Simulation summary

KMnO4 in Pnma by r2SCAN => bandgap pressure coefficient αP -41.7 meV/GPa, calculated volumetric deformation potential of the energy gap 0.86 eV, calculated volume deformation potential of the minimum direct band gap 0.92 eV, bulk modulus 20.7 GPa